Computed values

| Compound | Space group | Method | Remark | ΔEf [eV per atom] |
|---|---|---|---|---|
| hexagonal Al3Ga2NiSc3 | No. 189 | N12 | - | -0.75 |
| hexagonal CaLaMg6 | No. 187 | r2SCAN-L | - | -0.06 |
| hexagonal HSY | No. 194 | HSE06 | - | -1.74 |
| monoclinic As3Cu2PSn2Y2 | No. 8 | PBEsol | - | -0.61 |
| cubic Mn4ScTi | No. 216 | r2SCAN+rVV10 | doubtful | -0.06 |
| hexagonal AlPtZr | No. 189 | RPA@r2SCAN | doubtful: it includes the strain energy of another functional's geometry | -1.09 |
| trigonal PtS4Se2Sn2 | No. 156 | HSE06+D3(BJ) | - | -0.53 |
| Au2ZnSiS4 | I-4 | PBEsol | - | -0.36 |
| RbAlC2O6 | R-3 | LDA | - | -2.20 |
| cubic NPt6Zn2 | No. 225 | PET-OMat-S (machine-learned potential) | - | 0.01 |
| orthorhombic CHf4N | No. 65 | r2SCAN+D3(BJ)-ATM | - | -1.07 |
| rhombohedral Cu3Ni | No. 166 | TM | doubtful: it includes the strain energy of another functional's geometry | 0.06 |
| SrSnWO6 | P312 | vdW-DF2 | - | -2.52 |
| tetragonal C2CuK | No. 123 | SevenNet-l3i5 (machine-learned potential) | - | 0.20 |
| hexagonal KNaTe | No. 189 | SevenNet-l3i5 (machine-learned potential) | - | -1.01 |
| tetragonal Al6As5Sb | No. 115 | PET-OMat-S (machine-learned potential) | - | -0.41 |
| In4AlPAs4 | I-4m2 | r2SCAN | - | -0.43 |
| monoclinic ordered ScSi0.75Ge0.25 | No. 8 | PET-OMAD-S (machine-learned potential) | - | -0.91 |
| monoclinic ordered Ga2Te2.5Se0.5 | No. 8 | vdW-DF2 | - | -0.25 |
| tetragonal PtTa | No. 129 | LDA | - | -0.62 |
| tetragonal IrRuW2 | No. 139 | HSE06 | - | -0.15 |
| cubic Au3Te4V | No. 215 | PET-OMAD-S (machine-learned potential) | - | -0.08 |
| tetragonal In2LaMgZn | No. 107 | SevenNet-0 (machine-learned potential) | - | -0.33 |
| monoclinic SbScSe2Te | No. 8 | r2SCAN+D3(BJ) | - | -1.02 |